First-principles data

CsNaPdH2 [I4mm]
functional: DFT-LDA
remark: doubtful: the gap is so narrow that the bands may be inverted
CBM effective mass: 0.30 m_e

Ag$_{3}$CdPt$_{6}$ [Pm, no. 6], +2.25% (010) biaxial strain
functional: r2SCAN+SOC
density of states N(E) averaged over approximately E$_{F}$ ± 0.2 eV: 0.551 states/eV per atom

lanthanum(III) sulfide [Fddd, no. 70]
functional: HSE
calculated E$_{gap}$: 3.05 eV
observed: La2S3 (phase not stated): band gap 3.0 eV

PdCaO$_{3}$ [P6$_{3}$22, no. 182]
functional: r²SCAN
calculated E$_{gap}$: 1.99 eV

Tl$_{2}$RbKO$_{2}$ [Cm, no. 8], -1.6% (010) biaxial strain
functional: HSE
calculated E$_{gap}$: 1.92 eV

TiMgTeO$_{6}$ [P312, no. 149]
functional: r²SCAN
CBM effective mass: 0.74 m_e

CoCaOS [Cmc2$_{1}$, no. 36], +3% shear deformation between [010] and [100]
functional: PBEsol+SOC
magnetic moment: 0.00 Bohr magnetons per atom

SnCu$_{2}$Au$_{2}$Sb [I4mm, no. 107]
functional: r²SCAN
lowest q = 0 optical phonon frequency ν$_{opt}$ (minus sign if imaginary): 10.38 cm⁻¹

Ir$_{3}$Mo [P6$_{3}$/mmc, no. 194], -0.75% (0001) biaxial strain
functional: HSE
calculated E$_{gap}$: 0.00 eV

ilmenite-type sodium metaniobate [R$\bar{3}$, no. 148]
functional: r²SCAN
lowest q = 0 optical phonon frequency ν$_{opt}$ (minus sign if imaginary): 165.3 cm⁻¹
mean high-frequency relative permittivity: 3.746
directionally averaged long-wavelength refractive index: 1.935
refractive index difference n$_{e}$ − n$_{o}$: -0.385

SrAsH [P2$_{1}$/m, no. 11], +0.8% (010) biaxial strain
functional: DD-RSH-CAM
calculated E$_{gap}$: 1.45 eV

LaH$_{2}$I [P$\bar{3}$m1, no. 164]
functional: DFT-LDA
CBM effective mass: 0.92 m_e

Sn$_{2}$Ca$_{4}$SeS$_{7}$ [Pm, no. 6]
functional: WC
calculated E$_{gap}$: 0.59 eV

Sn$_{4}$S$_{3}$Se$_{3}$Te$_{2}$ [P3m1, no. 156]
functional: HSE
density of states N(E) averaged over approximately E$_{F}$ ± 0.4 eV: 0.165 states/eV per atom

GaIn$_{2}$NaI$_{4}$ [P2/m, no. 10]
functional: TM
atomic volume: 36.7 A^3/atom

PtRu [P4/mmm, no. 123]
functional: vdW-DF3-opt2
atomic volume: 14.4 A^3/atom